{"formula": "α-cristobalite SiO2(101) slab bearing 4.9 single silanols (≡Si-OH) per square nanometer of surface", "case": "band of the scissor of NH2 bonded to N (one mode per cell) at the reacting site after the step O-MoCl4* + N2H4 → O-MoCl3(NHNH2)* + HCl (earlier: MoCl5 binds at O-H and loses Cl as HCl), 1.6 nm² supercell", "xc": "PBEsol", "remark": "such values missed their lab check in r2SCAN+rVV10; the product may have lower forms", "ω_harm [cm-1]": 1591}